Calculated properties

Formula; Space group; Case; Method; Remark; Intragranular κ_lat along the a axis (grain size 100 nm) [W/(m·K)]; κ_L along b in a single 100 nm grain [W/(m·K)]; c-axis lattice thermal conductivity of a single 100 nm grain [W/(m·K)]
Tl4Ce3YS8; R-3m, No. 166; at 300 K; r2SCAN+rVV10; -; 1.3; 1.3; 0.76
WMoSe3S; P-6m2, No. 187; at 600 K; r2SCAN+rVV10; -; 18; 18; 0.34
MgVO(AsO4); P212121; at 300 K; r2SCAN; -; 1.3; 1.3; 1.8
BaMg2Se3; Immm, No. 71; at 600 K; r2SCAN+rVV10; -; 1.0; 1.3; 0.66
Li3P7; P212121; at 300 K; r2SCAN; -; 0.80; 0.73; 0.70
MnF3; C2/c; at 300 K; r2SCAN+U; -; 4.0; 2.9; 4.4
Sr2YGaS5; Cmc21; at 300 K; r2SCAN; -; 3.4; 0.85; 1.2
Cu4MnSi2S7; C2, No. 5; at 300 K; r2SCAN; -; 2.0; 1.9; 1.8
CrSbSe3; Pnma, No. 62; at 300 K; r2SCAN+rVV10; -; 0.91; 3.5; 0.63
Ba2NbN3; C2/c; at 300 K; r2SCAN; -; 1.8; 1.2; 1.4
BaBiO(AsO4); P-1, No. 2; at 600 K; r2SCAN; -; 1.1; 1.3; 0.96
Ba2HfZrN4; P4mm, No. 99; at 300 K; r2SCAN; -; 4.8; 4.8; 2.5
RbYO2; R-3m, No. 166; at 300 K; r2SCAN; -; 7.2; 7.2; 3.2
Ca5Al6O14; Cmc21, No. 36; at 600 K; r2SCAN; -; 2.1; 2.0; 1.7
BaAgP; P63/mmc, No. 194; at 300 K; r2SCAN+rVV10; -; 3.1; 3.1; 3.2
Sr3MgPdO6; R-3c, No. 167; at 600 K; r2SCAN; -; 2.1; 2.1; 3.0
KNaV2O6; C2/c, No. 15; at 300 K; r2SCAN; -; 1.5; 1.1; 2.5
Y2TeO6; P21/c, No. 14; at 300 K; r2SCAN; -; 3.6; 3.1; 2.0
Sr4CaO5; I4/m; at 300 K; r2SCAN; -; 3.2; 3.2; 3.5
SrCaF4; I41/amd, No. 141; at 600 K; r2SCAN; -; 2.1; 2.1; 2.3
CaHf(BO3)2; R-3; at 300 K; r2SCAN; -; 5.2; 5.2; 2.7
Cr2Te2BrCl; Pmm2; at 600 K; r2SCAN+rVV10; "metallic, and in good metals electrons carry most of the heat; the lattice part leaves out scattering by electrons, so may be too high"; 4.7; 2.2; 0.35
Hf2TiNi2Rh2As4; Pm; at 300 K; r2SCAN; "metallic, and in good metals electrons carry most of the heat; the lattice part leaves out scattering by electrons, so may be too high"; 2.0; 2.9; 2.5
BeZnSi2P4; I-4; at 300 K; r2SCAN; -; 12; 12; 9.4